Relaxed structures from a DFT study of an As vacancy near the interface of Al2O3 on Ga-terminated GaAs(001)

They can include metastable forms and reference structures, such as a clean host or a free molecule. Learned potentials proposed many of the starting structures, and made any amorphous part.

A periodic cell (Al56As47Ga56H2O95, charge +1), relaxed in r2SCAN:
256
Lattice="11.3358 0 0 0 11.3358 0 -0.0466 0.1965 31.2178" pbc="T T T"
Ga 8.643 8.695 0.165
Ga 2.56 8.82 0.245
Ga 8.153 2.727 0.269
O 1.729 4.089 0.254
Ga 5.775 5.488 0.348
Ga 0.107 11.25 0.325
Ga 5.253 0.462 0.484
Ga 2.844 2.894 0.988
As 9.794 4.283 1.397
As 1.241 7.148 1.485
As 7.038 7.259 1.497
As 4.082 10.053 1.715
As 9.865 10.053 1.751
As 1.31 1.33 1.922
As 6.941 1.447 1.881
As 4.343 4.429 1.975
Ga 8.428 5.726 2.927
Ga 11.189 2.953 3.007
Ga 5.576 8.592 3.015
Ga 2.662 5.829 3.052
Ga 11.262 8.521 3.061
Ga 8.412 0.03 3.213
Ga 5.671 2.947 3.343
Ga 2.75 11.335 3.304
As 9.807 1.55 4.526
As 1.289 4.337 4.469
As 9.812 7.11 4.459
As 4.124 7.216 4.481
As 6.954 9.946 4.55
As 4.163 1.494 4.627
As 7.098 4.419 4.583
As 1.284 9.913 4.595
Ga 11.212 0.078 5.926
Ga 11.222 5.73 5.921
Ga 5.547 5.782 5.906
Ga 8.396 8.517 5.918
Ga 5.568 0.056 6.003
Ga 2.69 2.926 5.951
Ga 8.43 2.939 5.994
Ga 2.734 8.56 5.992
As 4.138 4.348 7.337
As 9.8 9.972 7.332
As 1.283 1.483 7.373
As 6.987 1.504 7.379
As 9.832 4.34 7.408
As 1.296 7.141 7.377
As 6.955 7.157 7.375
As 4.123 9.992 7.415
Ga 2.679 0.063 8.817
Ga 8.403 0.057 8.756
Ga 5.529 2.912 8.767
Ga 11.209 2.886 8.806
Ga 2.725 5.738 8.775
Ga 8.376 5.745 8.796
Ga 5.548 8.574 8.802
Ga 11.208 8.572 8.784
As 9.785 1.448 10.222
As 4.118 1.485 10.199
As 1.302 4.321 10.172
As 6.959 4.312 10.205
As 4.11 7.173 10.222
As 9.779 7.177 10.226
As 6.994 9.992 10.185
As 1.238 9.989 10.268
Ga 5.587 0.073 11.569
Ga 2.665 2.89 11.585
Ga 8.345 2.851 11.617
Ga 11.221 5.729 11.58
Ga 5.547 5.75 11.596
Ga 2.659 8.55 11.666
Ga 8.39 8.627 11.658
Ga 11.134 11.385 11.729
As 4.082 4.333 12.945
As 9.833 4.254 12.95
As 6.995 7.164 13.049
As 4.159 10.031 13.004
As 1.261 1.51 13.057
As 6.915 1.46 13.074
As 1.219 7.119 13.095
As 9.674 10.016 13.24
Ga 8.48 5.676 14.337
Ga 5.304 8.353 14.325
Ga 2.757 0.14 14.402
Ga 5.443 2.927 14.355
Ga 2.704 5.668 14.424
Ga 11.136 2.88 14.509
Ga 11.213 8.614 14.557
Ga 8.16 11.42 14.717
As 6.956 4.325 15.613
As 1.519 9.966 15.8
O 6.874 10.569 15.803
As 4.015 1.659 15.938
As 1.359 4.201 15.923
As 9.832 6.961 15.897
As 3.968 7.128 15.932
As 9.699 1.56 16.04
Ga 5.554 11.36 16.717
Ga 0.104 0.148 17.01
Ga 5.563 5.678 17.036
Ga 8.044 3.046 17.337
Ga 0.296 5.919 17.263
Ga 2.299 2.695 17.66
Ga 2.653 8.577 17.681
Ga 8.574 6.459 17.909
O 0.979 7.626 17.896
O 6.736 6.841 17.999
H 4.962 4.598 18.057
O 1.256 1.18 18.203
O 8.916 4.599 18.298
O 11.195 10.271 18.442
O 4.936 11.033 18.413
O 4.375 8.276 18.606
O 0.092 5.122 18.926
Al 11.143 8.562 18.851
O 2.803 3.895 18.998
O 9.626 7.575 19.072
O 2.412 9.948 19.173
Al 5.893 7.54 19.497
Al 1.148 11.227 19.54
Al 7.45 2.399 19.627
Al 10.108 4.088 19.675
Al 5.203 0.714 19.788
Al 4.109 9.623 19.754
Al 4.412 4.068 20.013
O 6.918 0.738 20.109
O 9.165 2.464 20.098
Al 1.459 4.769 20.148
O 6.446 3.797 20.184
O 4.973 6.023 20.218
O 1.962 6.627 20.312
O 4.397 2.178 20.439
O 0.366 3.206 20.377
O 7.389 6.905 20.445
O 6.135 9.266 20.35
O 0.08 8.65 20.63
Al 8.933 7.657 20.726
O 10.906 11.362 20.688
O 9.101 4.971 20.942
Al 7.278 5.211 20.902
O 1.905 0.862 20.987
O 4.351 11.012 20.962
Al 3.541 6.68 21.061
O 8.804 9.39 21.052
Al 7.358 10.49 21.108
Al 9.758 1.253 21.215
O 3.925 8.427 21.159
O 3.143 4.64 21.272
Al 0.666 7.118 21.434
Al 10.459 9.882 21.555
Al 3.512 1.121 21.657
Al 0.947 2.199 21.663
O 0.35 5.348 21.658
O 8.542 0.359 22.064
O 9.927 7.175 22.161
Al 5.107 9.233 22.258
Al 10.062 5.281 22.462
O 10.761 1.877 22.557
O 6.809 5.238 22.598
O 6.496 10.372 22.733
O 2.15 2.796 22.826
O 3.59 6.577 22.923
Al 2.997 4.476 23.041
O 6.106 7.868 23.047
O 1.105 7.706 23.05
O 6.69 2.141 23.235
O 4.036 0.843 23.33
O 9.056 3.872 23.347
O 10.812 9.776 23.278
Al 5.412 6.182 23.363
Al 7.266 3.805 23.557
O 4.653 4.396 23.625
O 3.785 9.419 23.572
Al 7.685 0.338 23.668
Al 10.721 7.618 23.849
Al 2.696 7.941 23.825
Al 9.873 2.446 23.982
O 10.708 5.827 24.077
Al 7.217 8.791 24.133
Al 5.352 1.603 24.234
O 1.534 0.713 24.258
Al 3.112 10.921 24.392
O 8.307 10.166 24.456
Al 0.419 10.697 24.466
Al 1.565 2.598 24.611
O 2.059 4.464 24.58
O 8.784 7.791 24.723
O 8.78 1.372 24.787
O 11.177 3.074 24.958
O 1.813 9.702 24.985
O 5.309 6.3 25.107
O 6.455 0.475 25.152
O 6.824 4.221 25.19
Al 5.015 4.452 25.422
Al 10.883 4.784 25.439
O 4.682 2.637 25.473
O 2.355 7.2 25.495
Al 9.512 9.401 25.501
O 11.055 8.225 25.552
O 6.158 8.955 25.628
O 10.636 10.801 25.818
O 4.02 11.418 25.867
Al 2.259 5.473 26.045
Al 1.366 8.499 26.227
O 9.397 5.138 26.346
Al 5.662 10.534 26.349
Al 7.81 1.148 26.383
O 2.04 2.31 26.372
Al 5.862 7.342 26.375
Al 8.955 7.105 26.524
Al 3.714 1.733 26.582
O 3.769 4.856 26.662
Al 7.614 4.568 26.751
O 0.641 5.227 26.765
O 7.34 6.511 26.858
O 7.941 2.773 27.017
O 8.89 8.935 27.088
O 4.615 7.24 27.605
Al 10.554 11.101 27.553
O 6.697 11.493 27.576
O 9.086 0.689 27.788
Al 0.871 2.314 27.771
O 6.046 4.517 27.814
O 2.09 9.041 27.757
O 4.812 9.852 27.814
O 0.711 0.569 28.026
O 10.675 3.167 27.99
O 9.955 6.934 28
Al 10.397 5.183 28.114
O 4.348 1.67 28.2
Al 4.503 5.539 28.28
Al 9.017 2.64 28.421
Al 3.741 8.547 28.395
O 11.012 9.713 28.516
O 8.61 4.511 28.735
Al 9.659 8.565 28.775
Al 4.81 11.308 28.769
Al 1.422 10.366 28.933
O 1.868 2.856 29.117
O 3.006 5.417 29.107
Al 7.685 11.453 29.202
Al 6.939 4.851 29.309
O 3.019 11.3 29.301
Al 3.138 1.731 29.528
O 0.081 5.346 29.601
O 8.416 9.839 29.705
Al 1.704 4.59 29.798
O 5.665 6.019 29.751
O 8.274 1.843 29.868
O 3.513 8.509 30.073
O 6 11.445 30.069
H 10.751 0.946 30.401
O 9.771 7.728 30.477
O 1.163 10.146 30.715
O 6.897 4.215 30.941
O 3.936 1.975 31.055
Ga 10.84 6.26 31.156

A periodic cell (Al56As47Ga56H2O95, net moment 1 μB), relaxed in r2SCAN:
256
Lattice="11.3358 0 0 0 11.3358 0 -0.0466 0.1965 31.2178" pbc="T T T"
Ga 8.633 8.709 0.154
Ga 2.563 8.841 0.234
Ga 8.146 2.74 0.273
O 1.693 4.076 0.25
Ga 5.772 5.508 0.343
Ga 0.101 11.264 0.318
Ga 5.243 0.476 0.467
Ga 2.827 2.896 0.977
As 9.779 4.304 1.399
As 1.228 7.173 1.482
As 7.021 7.282 1.504
As 4.066 10.077 1.716
As 9.844 10.072 1.746
As 1.287 1.345 1.928
As 6.916 1.468 1.88
As 4.317 4.448 1.959
Ga 8.401 5.742 2.932
Ga 11.162 2.969 3.012
Ga 2.634 5.843 3.05
Ga 5.548 8.611 3.022
Ga 11.232 8.538 3.06
Ga 8.381 0.045 3.212
Ga 5.634 2.965 3.34
Ga 2.719 11.348 3.31
As 9.763 1.572 4.531
As 1.25 4.361 4.475
As 9.773 7.134 4.466
As 4.081 7.237 4.486
As 4.121 1.517 4.631
As 7.053 4.44 4.588
As 1.241 9.932 4.602
As 6.913 9.974 4.558
Ga 11.157 0.095 5.935
Ga 11.173 5.749 5.934
Ga 5.494 5.8 5.917
Ga 8.343 8.535 5.927
Ga 5.516 0.081 6.018
Ga 2.64 2.944 5.96
Ga 8.374 2.956 6.006
Ga 2.681 8.575 6.006
As 9.731 9.998 7.343
As 1.22 1.506 7.378
As 6.919 1.536 7.403
As 4.073 4.373 7.35
As 9.767 4.365 7.42
As 1.231 7.165 7.395
As 6.893 7.181 7.385
As 4.064 10.014 7.425
Ga 2.608 0.084 8.829
Ga 8.32 0.073 8.779
Ga 5.457 2.949 8.803
Ga 11.136 2.902 8.818
Ga 2.653 5.755 8.798
Ga 8.302 5.767 8.817
Ga 5.478 8.592 8.825
Ga 11.126 8.594 8.803
As 4.029 1.515 10.215
As 9.7 1.474 10.232
As 1.208 4.346 10.191
As 6.871 4.368 10.245
As 4.034 7.188 10.24
As 6.911 10.01 10.213
As 9.688 7.206 10.253
As 1.156 10.011 10.27
Ga 5.464 0.073 11.593
Ga 2.568 2.917 11.611
Ga 8.259 2.883 11.629
Ga 11.114 5.743 11.61
Ga 5.477 5.824 11.679
Ga 2.567 8.562 11.671
Ga 8.279 8.629 11.714
Ga 11.046 11.404 11.734
As 4.002 4.349 12.963
As 9.701 4.3 13.003
As 4.027 10.019 12.99
As 1.131 1.544 13.073
As 6.81 1.495 13.06
As 1.115 7.135 13.105
As 6.845 7.279 13.169
As 9.593 10.038 13.259
Ga 2.658 0.165 14.37
Ga 5.281 2.873 14.397
Ga 2.598 5.67 14.42
Ga 8.336 5.746 14.388
Ga 11.043 2.933 14.545
Ga 11.09 8.589 14.6
Ga 5.351 8.704 14.623
Ga 8.061 0.122 14.703
As 6.779 4.342 15.624
As 1.435 9.954 15.772
As 4.068 1.423 15.939
As 1.323 4.186 15.935
As 3.912 7.106 15.867
As 9.698 6.958 15.996
As 9.61 1.557 16.072
Ga 5.788 10.783 16.181
Ga 0.029 0.109 17.014
Ga 5.453 5.722 17.1
Ga 8.014 3.115 17.237
Ga 0.218 5.901 17.26
Ga 2.695 8.47 17.533
Ga 2.317 2.58 17.581
O 6.644 6.945 17.916
O 1.024 7.563 17.902
O 5.516 10.778 17.98
Ga 8.47 6.459 18.128
O 1.191 1.159 18.161
O 6.819 2.137 18.339
H 4.9 4.706 18.274
O 8.739 4.496 18.369
O 11.119 10.279 18.465
O 4.3 8.26 18.708
O -0.015 5.01 18.885
Al 11.248 8.571 18.85
Al 5.717 0.798 18.974
O 2.728 3.699 19.044
O 9.776 7.565 19.056
O 2.277 9.931 19.154
Al 5.966 7.654 19.493
Al 1.124 11.276 19.528
Al 9.998 4.028 19.732
Al 4.397 3.666 19.942
Al 3.729 9.382 19.94
O 4.534 1.827 20.011
Al 7.339 2.332 20.052
O 9.101 2.391 20.143
Al 1.348 4.656 20.062
O 7.645 6.844 20.135
O 6.903 0.585 20.289
O 2.075 6.396 20.304
O 0.311 3.112 20.404
O 6.319 3.755 20.405
O 5.338 6.225 20.452
O 6.278 9.091 20.537
O 0.19 8.597 20.643
Al 9.07 7.665 20.699
O 11.006 11.361 20.739
O 2.041 0.887 20.922
Al 7.042 5.34 20.895
O 9.03 4.912 20.975
O 8.913 9.391 21.044
O 4.363 10.625 21
Al 3.684 6.45 21.065
Al 7.402 10.421 21.177
Al 9.822 1.231 21.261
O 3.51 4.514 21.258
O 3.783 8.234 21.279
Al 3.764 0.85 21.366
Al 0.796 7.044 21.407
O 0.315 5.322 21.583
Al 10.562 9.849 21.565
Al 1.032 2.149 21.69
O 8.623 0.334 22.125
O 9.934 7.167 22.177
Al 5.117 9.219 22.17
Al 10.034 5.281 22.444
O 10.82 1.852 22.6
O 6.906 5.339 22.654
O 2.106 2.927 22.83
O 6.572 10.307 22.817
Al 3.142 4.451 23.047
O 3.61 6.414 22.953
O 1.163 7.66 23.026
O 6.088 7.866 23.079
O 4.112 0.868 23.154
O 6.757 2.175 23.189
O 10.88 9.768 23.288
O 9.093 3.877 23.38
Al 5.473 6.184 23.405
Al 7.298 3.852 23.559
O 3.812 9.4 23.553
Al 7.747 0.354 23.701
O 4.795 4.342 23.656
Al 10.765 7.61 23.833
Al 2.777 7.884 23.75
Al 9.921 2.463 24.002
Al 5.372 1.648 24.147
O 10.755 5.82 24.054
Al 7.201 8.875 24.096
O 1.589 0.756 24.187
Al 3.152 10.939 24.291
O 8.345 10.201 24.517
Al 0.467 10.746 24.459
Al 1.606 2.658 24.59
O 2.187 4.476 24.608
O 8.831 7.816 24.723
O 8.819 1.405 24.82
O 11.222 3.104 24.978
O 1.851 9.772 24.983
O 6.476 0.529 25.128
O 5.322 6.292 25.144
O 6.875 4.224 25.215
O 4.704 2.63 25.449
Al 10.919 4.812 25.437
Al 5.063 4.442 25.463
O 2.421 7.228 25.466
O 11.112 8.228 25.539
Al 9.567 9.406 25.489
O 6.178 8.981 25.628
O 10.684 10.822 25.815
O 4.048 11.434 25.779
Al 2.319 5.504 26.041
Al 1.431 8.535 26.176
Al 5.672 10.567 26.306
Al 7.822 1.181 26.382
O 2.058 2.303 26.355
O 9.438 5.159 26.356
Al 5.892 7.369 26.375
Al 3.727 1.72 26.537
Al 8.986 7.136 26.512
O 3.805 4.864 26.708
Al 7.657 4.593 26.763
O 0.69 5.255 26.757
O 7.375 6.539 26.863
O 7.966 2.795 27.046
O 8.942 8.963 27.088
Al 10.568 11.112 27.548
O 6.701 0.182 27.564
O 4.643 7.267 27.616
Al 0.892 2.333 27.747
O 2.103 9.06 27.742
O 9.098 0.699 27.803
O 6.086 4.544 27.829
O 4.811 9.889 27.777
O 0.721 0.592 28.03
O 10.701 3.19 27.993
O 9.981 6.955 27.999
Al 10.43 5.209 28.106
O 4.358 1.678 28.162
Al 4.54 5.566 28.297
Al 9.047 2.66 28.437
Al 3.755 8.581 28.377
O 11.028 9.742 28.539
Al 4.838 11.333 28.741
O 8.649 4.537 28.756
Al 9.684 8.583 28.769
Al 1.438 10.387 28.922
O 1.889 2.882 29.093
O 3.078 5.417 29.186
Al 7.705 11.472 29.186
Al 6.979 4.887 29.317
O 3.039 11.318 29.289
Al 3.155 1.75 29.495
O 0.115 5.38 29.593
O 8.418 9.854 29.702
Al 1.729 4.603 29.799
O 5.719 6.072 29.754
O 8.291 1.862 29.879
O 3.518 8.54 30.06
O 6.01 11.468 30.058
H 10.744 0.964 30.402
O 9.77 7.742 30.477
O 1.178 10.179 30.714
O 6.894 4.231 30.942
O 3.929 1.991 31.039
Ga 10.845 6.274 31.147

A periodic cell (Al56As47Ga56H2O95, net moment 1 μB), relaxed in r2SCAN:
256
Lattice="11.3358 0 0 0 11.3358 0 -0.0466 0.1965 31.2178" pbc="T T T"
Ga 8.654 8.702 0.164
Ga 2.581 8.823 0.242
Ga 8.162 2.745 0.265
O 1.717 4.081 0.271
Ga 5.793 5.494 0.322
Ga 0.125 11.252 0.315
Ga 5.27 0.473 0.496
Ga 2.857 2.9 0.993
As 9.808 4.296 1.383
As 1.256 7.156 1.474
As 7.053 7.264 1.48
As 4.101 10.06 1.711
As 9.883 10.061 1.739
As 1.326 1.33 1.915
As 6.961 1.464 1.88
As 4.362 4.445 1.952
Ga 8.447 5.741 2.909
Ga 11.21 2.965 2.982
Ga 2.682 5.841 3.03
Ga 11.284 8.535 3.044
Ga 5.601 8.6 2.997
Ga 8.439 0.043 3.195
Ga 5.69 2.969 3.326
Ga 2.772 11.345 3.294
As 1.314 4.346 4.441
As 9.835 7.126 4.435
As 9.835 1.562 4.5
As 4.15 7.224 4.453
As 6.986 9.953 4.522
As 4.187 1.51 4.603
As 7.121 4.436 4.562
As 1.307 9.922 4.577
Ga 11.241 0.096 5.903
Ga 2.718 2.943 5.927
Ga 11.249 5.745 5.886
Ga 5.572 5.8 5.884
Ga 8.431 8.535 5.901
Ga 5.604 0.07 5.962
Ga 8.459 2.951 5.959
Ga 2.768 8.568 5.961
As 1.316 1.498 7.342
As 7.023 1.513 7.334
As 4.168 4.362 7.309
As 1.331 7.148 7.332
As 6.983 7.175 7.343
As 9.838 9.994 7.31
As 9.86 4.353 7.362
As 4.163 10.005 7.361
Ga 8.438 0.086 8.73
Ga 5.571 2.916 8.723
Ga 8.398 5.747 8.749
Ga 2.753 5.756 8.744
Ga 11.268 8.591 8.745
Ga 2.727 0.069 8.767
Ga 11.244 2.915 8.764
Ga 5.585 8.605 8.767
As 4.165 1.487 10.144
As 1.337 4.333 10.138
As 9.821 7.18 10.137
As 7.025 10.026 10.148
As 9.824 1.492 10.181
As 6.981 4.316 10.16
As 4.141 7.205 10.165
As 1.327 9.989 10.223
Ga 2.72 2.886 11.528
Ga 5.55 5.764 11.528
Ga 11.252 5.764 11.526
Ga 5.614 0.097 11.559
Ga 11.223 0.086 11.621
Ga 8.389 2.895 11.599
Ga 8.428 8.608 11.56
Ga 2.753 8.572 11.679
As 9.881 4.308 12.933
As 4.066 4.372 12.885
As 7.006 7.164 12.913
As 1.333 1.507 13
As 1.255 7.135 13.035
As 4.271 10.026 13.034
As 6.944 1.504 13.056
As 9.793 10.001 13.052
Ga 5.483 3.052 14.309
Ga 8.524 5.796 14.275
Ga 2.823 0.13 14.377
Ga 11.271 2.952 14.436
Ga 2.544 5.547 14.411
Ga 5.585 8.489 14.445
Ga 11.246 8.614 14.489
Ga 8.331 11.367 14.506
As 6.995 4.468 15.593
As 4.031 6.992 15.627
As 9.844 1.458 15.798
As 3.941 1.834 15.807
As 1.578 9.953 15.771
As 9.622 7.319 15.877
As 1.044 4.435 16.018
Ga 7.313 8.404 16.304
Ga 8.246 2.916 16.897
Ga 0.165 0.121 17.001
Ga 5.607 5.858 17.043
Ga 5.582 0.812 17.145
Ga 2.84 8.264 17.28
Ga 2.137 2.831 17.583
O 6.517 7.429 17.736
Ga 10.981 6.481 17.787
O 6.95 1.84 17.868
O 1.142 7.716 17.922
H 4.971 4.952 18.136
O 1.195 1.28 18.178
O 8.628 3.677 18.5
O 11.051 10.458 18.485
O 4.791 11.229 18.456
O 4.119 8.424 18.658
O 11.176 5.012 18.898
O 2.741 3.778 19.105
O 10.219 7.665 19.089
Al 0.357 8.878 19.062
O 1.947 9.994 19.409
Al 7.455 2.427 19.542
Al 5.972 7.764 19.472
Al 0.942 0.132 19.615
Al 9.91 3.89 19.744
Al 3.518 9.483 19.93
Al 5.236 0.445 20.006
Al 4.347 3.673 20.111
O 6.256 3.767 20.073
Al 1.236 4.734 20.066
O 7.548 6.972 20.115
O 6.928 0.642 20.28
O 5.231 6.31 20.318
O 9.008 2.351 20.418
O 0.242 3.135 20.366
O 1.952 6.458 20.357
Al 9.121 7.602 20.48
O 6.127 9.282 20.488
O 4.396 1.948 20.597
Al 7.008 5.374 20.723
O 10.859 11.355 20.826
O 8.975 4.981 20.877
O 0.281 8.727 20.866
O 1.818 0.963 21.029
Al 3.608 6.528 21.046
O 8.864 9.317 20.993
O 4.157 10.811 21.078
Al 7.43 10.418 21.203
O 3.478 4.623 21.326
O 3.735 8.327 21.259
Al 9.697 1.174 21.416
Al 0.649 7.058 21.504
Al 10.458 9.825 21.645
Al 3.404 1.011 21.746
Al 0.878 2.277 21.739
O 0.306 5.252 21.658
O 9.993 7.151 22.068
O 8.586 0.175 22.244
Al 5.051 9.21 22.215
Al 9.96 5.275 22.399
O 6.749 5.247 22.497
O 10.748 1.873 22.676
O 2.14 2.852 22.841
O 6.486 10.296 22.826
O 3.585 6.467 22.968
Al 3.082 4.489 23.077
O 1.104 7.606 23.136
O 6.049 7.85 23.059
O 6.686 2.113 23.237
O 9.011 3.871 23.321
O 4.013 0.816 23.394
Al 5.426 6.163 23.383
O 10.756 9.701 23.398
Al 7.214 3.819 23.474
O 3.748 9.384 23.613
O 4.713 4.32 23.706
Al 7.654 0.342 23.759
Al 2.716 7.867 23.82
Al 10.688 7.612 23.859
O 10.63 5.816 24.042
Al 9.833 2.501 24.054
Al 7.144 8.858 24.106
Al 5.333 1.639 24.246
O 1.522 0.721 24.264
Al 0.403 10.71 24.505
Al 3.096 10.881 24.457
Al 1.559 2.622 24.629
O 2.086 4.474 24.603
O 8.238 10.198 24.591
O 8.794 7.82 24.691
O 8.758 1.4 24.847
O 11.175 3.11 24.994
O 5.322 6.275 25.133
O 1.773 9.731 25.063
O 6.413 0.505 25.193
O 6.87 4.219 25.156
Al 10.909 4.831 25.425
O 4.71 2.624 25.546
Al 5.063 4.434 25.491
O 2.389 7.206 25.527
Al 9.506 9.404 25.494
O 11.037 8.161 25.611
O 6.119 8.956 25.638
O 10.619 10.805 25.847
O 3.992 11.395 25.93
Al 2.285 5.481 26.06
Al 1.358 8.477 26.249
Al 7.79 1.164 26.418
O 2.041 2.309 26.388
O 9.428 5.143 26.357
Al 5.879 7.342 26.378
Al 5.653 10.533 26.369
Al 8.998 7.125 26.512
Al 3.71 1.718 26.613
Al 7.65 4.586 26.71
O 3.776 4.851 26.701
O 0.657 5.256 26.769
O 7.376 6.521 26.837
O 7.944 2.792 27.048
O 8.901 8.934 27.099
O 4.63 7.241 27.614
Al 10.544 11.098 27.574
O 6.687 11.503 27.606
O 9.08 0.695 27.821
Al 0.876 2.309 27.784
O 6.071 4.539 27.778
O 2.095 9.021 27.786
O 4.832 9.847 27.851
O 0.711 0.565 28.038
O 10.691 3.17 28.006
O 9.961 6.931 28.018
Al 10.417 5.188 28.113
O 4.356 1.677 28.23
Al 4.519 5.546 28.288
Al 9.031 2.655 28.439
Al 3.755 8.545 28.408
O 11.015 9.715 28.537
O 8.647 4.519 28.763
Al 9.664 8.561 28.774
Al 4.834 11.315 28.784
Al 1.428 10.361 28.932
O 1.873 2.849 29.133
O 3.057 5.393 29.171
Al 7.701 11.462 29.215
Al 6.967 4.857 29.282
O 3.029 11.295 29.311
Al 3.143 1.723 29.545
O 0.112 5.356 29.598
O 5.707 6.035 29.729
O 8.422 9.845 29.715
Al 1.722 4.583 29.815
O 8.291 1.853 29.888
O 3.545 8.487 30.092
O 6.018 11.454 30.09
H 10.771 0.954 30.397
O 9.784 7.734 30.484
O 1.179 10.144 30.718
O 6.896 4.213 30.917
O 3.945 1.976 31.069
Ga 10.856 6.269 31.145
